First-principles data

Within r2SCAN+DMFT at 600 K, paramagnetic, spinel LiTi2O4 (double counting: following, kelvin: 600) is found to have an energy gap from paramagnetic DMFT of 0.0 eV and a ratio of the DMFT effective mass to the band mass of 1.45.